With DFT-r2SCAN, we obtain for potassium tetracyanothallate(III) in I41/a a theoretical lowest direct bandgap including spin-orbit interaction of 6.09 eV.
Calculations on BaCa2Ag3 in P4/mmm with DFT-r2SCAN yield a Ba-5d N(EF) per eV per Ba atom of 1.13, a Ca-3d N(EF) per eV per Ca atom of 0.68 and an Ag-4d N(EF) per eV per Ag atom of 0.029.
With DFT-r2SCAN, we obtain for Y4PNSe2 in P2/m an optical absorption per unit volume of a small spherical particle in water between 400 and 700 nm of 14 μm²/μm³ and an optical absorption per unit volume of a small spherical particle in water between 700 and 1350 nm of 16 μm²/μm³.
Calculations on ZrNb(PO4)3 in R3c with DFT-r2SCAN yield a Zr 4d PDOS per atom integrated over occupied states of 1.7, a Zr 4d-band center vs. VBM (occupied states) of -3.85 eV, a Nb 4d PDOS per atom integrated over occupied states of 2.5, a Nb 4d-band center vs. VBM (occupied states) of -4.52 eV, a P 3p PDOS per atom integrated over occupied states of 1.0 and a P 3p-band center vs. VBM (occupied states) of -5.08 eV.
Calculations on LaSc2In2 in P4/mbm with DFT-r2SCAN yield an In 5s PDOS per atom integrated over occupied states of 1.2, an EF-referenced center of mass of the occupied In 5s partial DOS of -5.87 eV, an In 5p PDOS per atom integrated over occupied states of 2.5 and an EF-referenced center of mass of the occupied In 5p partial DOS of -2.06 eV.
With r²SCAN+rVV10, we obtain for Sr6Sn2ON in Fm-3m an Im ε_inter at ħω = 0.5 eV of 6.4, an Im ε_inter at ħω = 0.75 eV of 3.7, an Im ε_inter at ħω = 1 eV of 3.7, an Im ε_inter at ħω = 1.25 eV of 1.8, an Im ε_inter at ħω = 1.5 eV of 1.1 and an Im ε_inter at ħω = 2 eV of 2.4.
With DFT-r2SCAN, we obtain for CaScNi2As2 in P63/mmc a nearest-neighbour Ni–As distance of 2.38 Å, a nearest-neighbour Sc–Ni distance of 2.69 Å and a nearest-neighbour Ca–As distance of 3.07 Å.
Calculations on MoNiPdPt in P4mm with DFT-r2SCAN yield a hyperbolic bandwidth of 0.00 eV and an average interband ε₂ between 800 and 2500 nm of 63.
With DFT-r2SCAN, we obtain for SrLaNi10 in Pmmm a Bader partial charge averaged over Sr sites of 1.29 e, a Bader partial charge averaged over La sites of 1.44 e and a Bader partial charge averaged over Ni sites of -0.27 e.
Calculations on Pt6Cu5Ga in Immm with DFT-r2SCAN yield a ΔHf of -0.29 eV per atom.
Calculations on Cs2TlScF6 in Fm-3m with DFT-r2SCAN yield a ΔHf of -3.34 eV per atom.
Calculations on Cu2MgSbSe4 in I-42m with r²SCAN+rVV10 yield an ωp of 1.81 eV, a root mean square (RMS) electron velocity on the Fermi surface of 2.60 ×10⁵ m/s, a resistivity–mean free path product (ρλ) of 40.8 ×10⁻¹⁶ Ω m², a plasma frequency along the direction where it is lowest of 1.24 eV, a maximum Drude plasma frequency of 2.04 eV and a ρλ product along the best axis of 33.2 ×10⁻¹⁶ Ω m².